Computed values

According to r²SCAN, Zn_Al in CaAuAl2 (#63) (sublattice concentration 1/16) has a DOS within ~0.4 eV of E_F of 0.319 states/eV per atom.
At the r²SCAN level, Br_Te in Zr2BTe (#194) (12.5% Br substitution) shows a DOS within ~0.4 eV of E_F of 0.408 states/eV per atom.
According to r²SCAN+D3(BJ), V_Bi (q = 0) in Sc4BiAs2 (#11) (28-atom host supercell) has a DOS within ~0.4 eV of E_F of 0.664 states/eV per atom.
According to PBEsol, Pt_Ni in Zr4NiP (#124) (25% Pt substitution) has a DOS within ~0.4 eV of E_F of 0.894 states/eV per atom.
At the PBEsol level, AuAl (P-6m2) shows a DOS within ~0.4 eV of E_F of 0.296 states/eV per atom.
According to r²SCAN, Te_i (q = 0) in ScTe (#129) (32-atom host supercell) has a DOS within ~0.4 eV of E_F of 0.647 states/eV per atom.
At the r²SCAN level, Sb substituting for Cr (site 1 of 2) in Cr3C2 (Cmcm) (1 in 18) shows a DOS within ~0.4 eV of E_F of 0.749 states/eV per atom.
At the r²SCAN level, Ti8ZnSb2 (#12) shows a DOS within ~0.4 eV of E_F of 1.039 states/eV per atom.